Mn$_{3}$Ta$_{5}$ (P4/mmm) | r²SCAN | nearest-neighbour Ta–Mn distance: 2.64 Å
Pt$_{3}$Rh$_{4}$Sn (C2/m) | r²SCAN | L*: 87 | CIELAB a*: 0.00 | CIE 1976 b* coordinate: 5 | CIE 1976 a,b chroma: 5
AsHgSbSn$_{3}$ (P2$_{1}$/m) | HSE06 | calculated energy gap including spin-orbit interaction: 0.00 eV
LaPd$_{5}$Si$_{2}$Y (P4/mmm) | r²SCAN | ε′(633 nm): -2.0 | ε$_{2}$ at 633 nm: 29
BiHgKS$_{3}$ (P2$_{1}$/m) | r2SCAN+rVV10 | electric field gradient V$_{zz}$ at K: 0.26 ×10²¹ V/m² | asymmetry parameter η of the K EFG tensor: 0.86 | absolute value of eQV_zz/h at the potassium nucleus: 0.377 MHz | maximum potassium nuclear quadrupole resonance (NQR) frequency: 0.211 MHz | electric field gradient V$_{zz}$ at Bi: -29.7 ×10²¹ V/m² | asymmetry parameter η of the Bi EFG tensor: 0.10
Nb$_{2}$SbZr (Cmcm) | r²SCAN | calculated energy gap including spin-orbit interaction: 0.00 eV
CoRhTiZn (F$\bar{4}$3m) | r²SCAN (remark: metallic, and in good metals electrons carry most of the heat) | Pugh's ductility index (B/G): 2.30 | longitudinal acoustic velocity: 5.72 km/s | S-wave velocity V$_{S}$: 3.00 km/s | average acoustic velocity: 3.36 km/s | Debye temperature (Θ$_{D}$): 425 K | minimum lattice thermal conductivity: 1.2 W/m·K
CoFe$_{7}$N$_{2}$ (Fm$\bar{3}$m) | r²SCAN | electron occupation of the 3d subshell per iron atom: 6.6 | occupied Fe 3d band center relative to the Fermi level: -3.11 eV | electron occupation of the 3d subshell per cobalt atom: 7.7 | occupied Co 3d band center relative to the Fermi level: -2.76 eV | electron occupation of the 2p subshell per nitrogen atom: 4.4 | occupied N 2p band center relative to the Fermi level: -6.98 eV
Cr$_{3}$O$_{9}$Sc (Cc) | r2SCAN+U | V/N: 16.0 Å^3/atom
LiO$_{2}$PbRb (C2/m) | r2SCAN+rVV10 | absolute value of eQV_zz/h at the lithium nucleus: 0.147 MHz | maximum lithium nuclear quadrupole resonance (NQR) frequency: 0.078 MHz | electric field gradient V$_{zz}$ at Pb: -51.1 ×10²¹ V/m² | asymmetry parameter η of the Pb EFG tensor: 0.22
C$_{26}$H$_{40}$O$_{2}$ (P$\bar{1}$) | HSE06 | calculated E$_{g}$^dir: 3.81 eV | calculated energy gap including spin-orbit interaction: 3.81 eV
CaP$_{15}$ (P$\bar{1}$) | r2SCAN+rVV10 | mean Bader basin volume V$_{Bader}$ of Ca: 14.6 Å³ | mean Bader basin volume V$_{Bader}$ of P: 20.9 Å³
F$_{6}$PbRbRh (Imma) | r²SCAN | electron occupation of the 4p subshell per rubidium atom: 6.0 | band center ε_4p − E$_{VBM}$ of occupied Rb states: -9.17 eV | electron occupation of the 6s subshell per lead atom: 1.9 | band center ε_6s − E$_{VBM}$ of occupied Pb states: -5.59 eV | electron occupation of the 6p subshell per lead atom: 0.7 | band center ε_6p − E$_{VBM}$ of occupied Pb states: -4.39 eV
Al$_{3}$Co$_{2}$Zn (P4/mmm) | r²SCAN | electric field gradient V$_{zz}$ at Co: 0.95 ×10²¹ V/m² | asymmetry parameter η of the Co EFG tensor: 0.00 | absolute value of eQV_zz/h at the cobalt nucleus: 9.66 MHz | maximum cobalt nuclear quadrupole resonance (NQR) frequency: 2.07 MHz | electric field gradient V$_{zz}$ at Zn: -2.13 ×10²¹ V/m² | asymmetry parameter η of the Zn EFG tensor: 0.00
Ge$_{2}$Na$_{4}$S$_{6}$Sn (C2) | r²SCAN | m$_{e}$* (DOS): 1.3 m0 | effective density of states for electrons at T = 300 K: 3.6e+19 cm^-3 | gap to the next-higher conduction band: 0.55 eV | effective mass of holes: 2.8 m0 | m*$_{DOS}$,h: 6.7 m0 | valence-band effective DOS at 300 K: 4.3e+20 cm^-3
HoK$_{2}$O$_{8}$PW (Ibca) | r²SCAN | mean atoms-in-molecules (AIM) charge on K: 0.89 e | mean atoms-in-molecules (AIM) charge on Ho: 2.29 e | mean atoms-in-molecules (AIM) charge on W: 2.92 e | mean atoms-in-molecules (AIM) charge on P: 3.87 e | mean atoms-in-molecules (AIM) charge on O: -1.36 e